formula	symmetry	functional	bulk modulus [GPa]
monoclinic Sb4Se3Te3	C2/m	PET-OMAD-S (machine-learned potential)	32